Computed values

Formula & Symmetry & System & Method & Computed width of the largest electronic gap close to EF [eV] & Computed energy separation between the highest filled and lowest empty states [eV] \\
\hline
WMo3SeTe7 & P3m1 & neutral W-on-Te antisite (site 5 of 7), 36-atom cell & DFT-HSE06 & 0.372 & 0.000 \\